First-principles data

monoclinic BiSbTe<sub>3</sub> [P2<sub>1</sub>/m, monoclinic], atomically thin sheet, 1 monolayer | PBE+D3(BJ) | valence band maximum below the vacuum level: 5.11 eV
rhombohedral Al<sub>2</sub>BiLaO<sub>6</sub> [R32, rhombohedral], Zr-for-Bi substitution, substitution level 1/4 | DFT (PBEsol) | lattice parameter a: 5.343 Å | c-axis length: 12.97 Å | average distance from the dopant site to its 3 nearest neighbors: 2.198 Å | per-atom volume change ΔV/V<sub>0</sub>: -0.693 %
InSbSe3 [R3m], sheet, 2 layers | DFT-LDA (remark: doubtful) | CBM depth below vacuum: 5.47 eV
rhombohedral TaHfSi<sub>2</sub> [R-3m, rhombohedral] | MACE-MPA-0 (machine-learned potential) | isotropic shear modulus μ (Hill approximation): 67.64 GPa | E<sub>VRH</sub>: 171.6 GPa | elastic stiffness c11: 206.1 GPa | elastic stiffness c12: 56.89 GPa | elastic stiffness c13: 100.4 GPa | elastic stiffness c33: 183.9 GPa
vacancy-ordered double perovskite SnCs<sub>2</sub>Cl<sub>6</sub> (110) surface, 3.7 Å thick film | HSE06@PBE | valence band maximum below the vacuum level: 8.04 eV
orthorhombic GaIn<sub>2</sub>As<sub>3</sub> (100) surface [Imm2, orthorhombic], 4.3 Å thick film | PET-MAD-S 1.6+D3(BJ) (machine-learned potential) | specific surface energy: 0.60 J m-2
cubic GeHfO<sub>4</sub> [F-43m, cubic], Ga-for-Hf substitution, substitution level 1/4 | r²SCAN+D3(BJ) (remark: doubtful: it includes the strain energy of another functional's geometry) | substitution energy E<sub>sub</sub>: 7.58 eV
tetragonal Al<sub>4</sub>CuPt [P4/mmm, tetragonal], neutral H interstitial, pure-element reservoirs, 24-atom supercell | DFT (PBEsol) | formation energy: 0.31 eV
LiI, (001) film, about 15 Å thick, with Na for the outermost Li | DFT (PBEsol) | valence band maximum below the vacuum level: 5.60 eV
trigonal Ga<sub>2</sub>PSb (11-20) surface [P3m1, trigonal], 8.1 Å thick film | DFT (PBE) (remark: doubtful: it includes the strain energy of another functional's geometry) | specific surface energy: 0.36 J m-2
orthorhombic Mo<sub>2</sub>W (001) surface [Fmmm, orthorhombic], 13.3 Å thick film | DFT (PBE) | DOS near E<sub>F</sub> (about ±0.2 eV): 0.764 states/eV per atom
trigonal W<sub>2</sub>Ti [P-3m1, trigonal] | DFT (PBE) (remark: doubtful: it includes the strain energy of another functional's geometry) | formation energy per atom: -0.06 eV/atom